Calculated properties

Calculations on zinc-blende manganese(II) selenide with DFT (r2SCAN) yield a conduction-band effective mass of 1.28 mₑ. Calculations on CuInSi2P4 in I-4 with DFT (r2SCAN) yield a density of 3.81 g/cm³, a formation energy with respect to competing phases of -5 meV atom⁻¹ and a cohesion energy of 3.95 eV atom⁻¹. Calculations on TiNbMoB2 in Pmc21 with DFT (r2SCAN) yield a calculated bandgap of 0.00 eV. Calculations on Ir2BeB2 in I4/mmm, no. 139 with r2SCAN with the coupling to phonons yield a r2SCAN Sommerfeld coefficient of 1.93 mJ/(mol K²).